r²SCAN run on La₂Ir₃PdAl₄ (space group P4̄m2, tetragonal) finished: absorption cross section per particle volume (C_abs/V) for a small sphere immersed in water, 400 to 700 nm = 16 μm²/μm³, absorption cross section per particle volume (C_abs/V) for a small sphere immersed in water, 700 to 1350 nm = 6.1 μm²/μm³
r²SCAN run on SrCaPd₂ (space group Amm2, orthorhombic) finished: absorption cross section per particle volume (C_abs/V) for a small sphere immersed in water, 400 to 700 nm = 26 μm²/μm³, absorption cross section per particle volume (C_abs/V) for a small sphere immersed in water, 700 to 1350 nm = 6.2 μm²/μm³
r²SCAN run on CaAl3Si (space group I4mm) finished: absorption cross section per particle volume (C_abs/V) for a small sphere immersed in water, 400 to 700 nm = 10 μm²/μm³, absorption cross section per particle volume (C_abs/V) for a small sphere immersed in water, 700 to 1350 nm = 5.1 μm²/μm³
r²SCAN run on Sc₆FeSn₂ (space group P6̄2m, hexagonal) finished: absorption cross section per particle volume (C_abs/V) for a small sphere immersed in water, 400 to 700 nm = 18 μm²/μm³, absorption cross section per particle volume (C_abs/V) for a small sphere immersed in water, 700 to 1350 nm = 5.9 μm²/μm³